First-principles data

1. InGaZnO4 in a low-density amorphous state at 5.53 g/cm³, O atom (bonded to 1 In and 2 Zn; 3.62 Å from the defect) at an O vacancy (charge +2; the missing O was bonded to 2 In, 1 Ga and 1 Zn; nearest metals Ga at 2.2 Å, In at 2.3 Å, In at 2.6 Å, Zn at 3.7 Å and Zn at 3.7 Å): DFT-r2SCAN (remark: not checked against measurements; a learned potential made the glass; includes a lasting rearrangement of the glass; without the cell's charged background, about 0.2 eV higher per unit of positive charge; with the core hole its sign may differ) initial-state O 1s binding-energy shift (relative to its element's mean in the defect-free film) -0.27 eV, initial-state O 1s binding-energy shift (relative to the same atom without the defect) -0.32 eV